Calculated properties

Task: estimate the DFT-r2SCAN result for Cu₄Au₂Ga in Cmmm.
Answer: resistivity times mean free path along worst axis 13.4 ×10⁻¹⁶ Ω m²

Task: estimate the DFT-r2SCAN result for SrPd6Ge4 in P-6m2.
Answer: resistivity times mean free path along worst axis 23.5 ×10⁻¹⁶ Ω m²

Task: estimate the DFT-r2SCAN result for ZrWRh6 in P4/mmm.
Answer: resistivity times mean free path along worst axis 10.1 ×10⁻¹⁶ Ω m²

Q: What does DFT-r2SCAN give for Ca₂NiPt₃As₄ in P-4m2?
A: The resistivity times mean free path along worst axis is 27.1 ×10⁻¹⁶ Ω m².

Task: estimate the r²SCAN+rVV10 result for Mn₂RhTe₆ in P-31m.
Answer: resistivity times mean free path along worst axis 47.8 ×10⁻¹⁶ Ω m²

Q: What does DFT-r2SCAN give for Ba₂PtZn₃Ga₄ in P-4m2?
A: The resistivity times mean free path along worst axis is 35.5 ×10⁻¹⁶ Ω m².

Q: What does DFT-r2SCAN give for Ba₂Pd₃Sn₅ in Ibam?
A: The resistivity times mean free path along worst axis is 30.8 ×10⁻¹⁶ Ω m².

Q: What does r²SCAN+rVV10 give for BaBiAs in C2/m?
A: The resistivity times mean free path along worst axis is 111 ×10⁻¹⁶ Ω m².